Calculations on the (10-10) surface of 2H-ZnS (6.7 Å film) with PBE0@PBE yield a computed Eg of 4.22 eV. Experimentally, bulk ZnS (2H, P63mc) has a band gap of 3.91 eV (2 K, gap at Gamma).
With r2SCAN, we obtain for the (11-20) surface of Ca3S2Se in P-6m2 (6.0 Å film) a nearest-neighbor distance averaged over all atoms of 2.721 angstrom, a slab thickness between the outermost nuclei of 4.348 angstrom and a minimum atomic pair distance r_min of 2.634 angstrom.
Calculations on trigonal NbMoAs2 in P-3m1, #164 with r2SCAN yield a mean density of states in a window of roughly ±0.4 eV centred on EF of 0.458 states/eV per atom.
With optB88-vdW, we obtain for the (11-20) surface of rhombohedral ZnSiN2 in R3m, #160 (9.2 Å film) a computed Eg of 1.24 eV.
Calculations on a (110)-oriented film of MnCo2Si (about 8 Å thick, with Fe for the outermost Co) with r2SCAN (remark: doubtful) yield a work function φ of 4.53 eV.
Calculations on a substitutional O impurity at the F site in fluorite CaF2 (1 in 16) with SevenNet-l3i5 (machine-learned potential) yield a substitution energy of 4.35 eV.
Calculations on a (010)-oriented film of Zn2Al3 (about 14 Å thick ({110} on the underlying cubic axes), with Ga for the outermost Al) with PBEsol+D3(BJ) (remark: doubtful) yield a mean density of states in a window of roughly ±0.2 eV centred on EF of 0.390 states/eV per atom.
With rVV10, we obtain for a 2D sheet of orthorhombic ordered W0.5Mo0.5Te2 in Pmma, #51 (1 layer) a nearest-neighbor distance averaged over all atoms of 2.764 angstrom, a geometric thickness (center to center of the outermost atoms) of 3.658 angstrom, a unit-cell edge length a of 3.592 angstrom and a unit-cell parameter b of 6.224 angstrom.
With PBE+D3(BJ), we obtain for monoclinic ZrSnS2Se2 in Pm, #6 a volume per atom of 23.9 Å³ per atom.
Calculations on the (100) surface of YSc2InN4 in I-4m2 (9.2 Å film) with PBEsol yield a nearest-neighbor distance averaged over all atoms of 2.208 angstrom, a slab thickness between the outermost nuclei of 7.139 angstrom and a minimum atomic pair distance r_min of 2.135 angstrom.
With PBEsol, we obtain for tetragonal K2AgBiSb2 in P-4m2, #115 a unit-cell edge length a of 4.905 angstrom and a unit-cell parameter c of 8.235 angstrom.
Calculations on a neutral missing P atom (next to 4 In) in monoclinic ordered In0.75Ga0.25P0.75Sb0.25 in Pm, #6 (32-atom cell, from the pure elements) with PBEsol yield an E_form of 1.39 eV.
Calculations on a 2D sheet of ordered MoTe0.5S1.5 with PBEsol yield a formation energy per atom of -0.79 eV atom⁻¹.
Calculations on a substitutional N impurity at the O site (next to 2 Zr) in tetragonal ordered Hf0.5Zr0.5O2 in P-4m2, #115 (1 in 16) with PBE yield a unit-cell edge length a of 3.630 angstrom, a unit-cell parameter c of 5.224 angstrom, a doped-site bond distance d_avg, averaged over the 2 nearest neighbours of 2.090 angstrom and a relative change in mean atomic volume of 0.728 %.
With PBEsol, we obtain for a neutral missing Ge atom (next to 4 Ge) in trigonal SnGe2 in P3m1, #156 (24-atom cell) a mean density of states in a window of roughly ±0.4 eV centred on EF of 0.240 states/eV per atom.
With HSE06, we obtain for a 2D sheet of trigonal ScGe2SbSe5 in P3m1, #156 (1 layer) a computed Eg of 1.03 eV.